Formula  Symmetry  System  Theory  Remark  Result
Sc3Se2S2  C2/m  -  DFT (r2SCAN)  -  smallest first-neighbour distance of sulfur 2.615 Å; longest S bond length in the first coordination shell 2.628 Å
ordered Hf0.2Ti0.8S2  C2/m  -  r²SCAN+rVV10  -  smallest first-neighbour distance of sulfur 2.402 Å; longest S bond length in the first coordination shell 2.527 Å
ordered Ba0.5Sr0.25Ca0.25S  P2/m  -  hybrid DFT (HSE06)  -  smallest first-neighbour distance of sulfur 2.963 Å; longest S bond length in the first coordination shell 3.180 Å
Na2Pb2S3  C2/m  -  DFT (r2SCAN)  -  smallest first-neighbour distance of sulfur 2.668 Å; longest S bond length in the first coordination shell 3.051 Å
ordered Cd0.5Hg0.5S  C2  -1.2% isotropic strain within the (010) plane  DFT (r2SCAN)  doubtful: two programs disagree under PBEsol  smallest first-neighbour distance of sulfur 2.413 Å
monoclinic dicopper tin trisulfide  -  -  DFT (PBEsol)  -  smallest first-neighbour distance of sulfur 2.263 Å; longest S bond length in the first coordination shell 2.519 Å
ordered Al2Se1.5S1.5  Cm  -  r²SCAN+D3(BJ)  -  smallest first-neighbour distance of sulfur 2.201 Å; longest S bond length in the first coordination shell 2.371 Å
Ba6S5Te  C2/m  -  DFT (r2SCAN)  -  smallest first-neighbour distance of sulfur 3.129 Å; longest S bond length in the first coordination shell 3.306 Å
Sr2H4SeS3  Cm  -  r²SCAN+D3(BJ)  -  smallest first-neighbour distance of sulfur 1.341 Å; longest S bond length in the first coordination shell 1.342 Å
FeC2N2S2  C2/m  -  r²SCAN+rVV10  not the ground state  smallest first-neighbour distance of sulfur 1.641 Å; longest S bond length in the first coordination shell 1.641 Å
CoC2N2S2  C2/m  -  r²SCAN+rVV10  -  smallest first-neighbour distance of sulfur 1.640 Å; longest S bond length in the first coordination shell 1.640 Å
ordered CuAlS1.5Te0.5  C2  -  DFT (r2SCAN)  -  smallest first-neighbour distance of sulfur 2.275 Å; longest S bond length in the first coordination shell 2.343 Å
CsRbPb2STe2  Cm  -  DFT (r2SCAN)  -  smallest first-neighbour distance of sulfur 2.713 Å; longest S bond length in the first coordination shell 2.718 Å
hafnium trisulfide  P21/m  -  HSE06+D3  -  smallest first-neighbour distance of sulfur 2.056 Å; longest S bond length in the first coordination shell 2.696 Å
ordered AgInSe1.5S0.5  Pm  -  DFT (r2SCAN)  -  smallest first-neighbour distance of sulfur 2.397 Å; longest S bond length in the first coordination shell 2.500 Å